zinc-blende AlP (space group F-43m) | GFN1-xTB (tight binding) | G_H 37.87 GPa | isotropic Young's modulus in the Voigt–Reuss–Hill (VRH) scheme 96.23 GPa | elastic constant C11 103.2 GPa | elastic constant C12 53.20 GPa | elastic constant C44 50.04 GPa | Poisson's ratio ν_H in the Hill approximation 0.270
trigonal Mg₆S₄SeTe (space group #156) | PET-MAD-S 1.6 (machine-learned potential) | G_H 19.07 GPa | isotropic Young's modulus in the Voigt–Reuss–Hill (VRH) scheme 50.90 GPa | elastic constant C11 78.13 GPa | elastic constant C12 41.67 GPa | elastic constant C13 33.37 GPa | elastic constant C33 88.51 GPa
trigonal HfMoN₂ (space group #164) | SevenNet-0 (machine-learned potential) | G_H 72.44 GPa | isotropic Young's modulus in the Voigt–Reuss–Hill (VRH) scheme 200.7 GPa | elastic constant C11 364.3 GPa | elastic constant C12 231.2 GPa | elastic constant C13 250.5 GPa | elastic constant C33 448.7 GPa
cubic ordered Zn₀.₂₅Cd₀.₇₅Te (space group #215) | r²SCAN | G_H 16.54 GPa | isotropic Young's modulus in the Voigt–Reuss–Hill (VRH) scheme 43.93 GPa | elastic constant C11 56.29 GPa | elastic constant C12 35.81 GPa | elastic constant C44 22.80 GPa
monoclinic NiCo₂S₄ (space group #12) | PET-OMat-S (machine-learned potential) | G_H 46.92 GPa | isotropic Young's modulus in the Voigt–Reuss–Hill (VRH) scheme 123.0 GPa | Poisson's ratio ν_H in the Hill approximation 0.310 | polycrystalline longitudinal sound velocity 5.769 km s⁻¹ | transverse elastic wave velocity in the polycrystal 3.025 km s⁻¹ | Debye temperature (elastic) 416.9 K
tetragonal YH₂F (space group #123) | PET-MAD-S 1.6 (machine-learned potential) | G_H 21.12 GPa | isotropic Young's modulus in the Voigt–Reuss–Hill (VRH) scheme 55.47 GPa | elastic constant C11 100.3 GPa | elastic constant C12 8.52 GPa | elastic constant C13 6.36 GPa | elastic constant C33 233.7 GPa
rhombohedral SnCdSeTe (space group #160) | PET-OMAD-S (machine-learned potential) | G_H 15.97 GPa | isotropic Young's modulus in the Voigt–Reuss–Hill (VRH) scheme 43.43 GPa | elastic constant C11 79.58 GPa | elastic constant C12 36.54 GPa | elastic constant C13 46.15 GPa | elastic constant C33 54.87 GPa
hexagonal Cs₂Se (space group #194) | GGA-PBEsol | G_H 7.48 GPa | isotropic Young's modulus in the Voigt–Reuss–Hill (VRH) scheme 19.48 GPa | elastic constant C11 32.11 GPa | elastic constant C12 22.82 GPa | elastic constant C13 6.14 GPa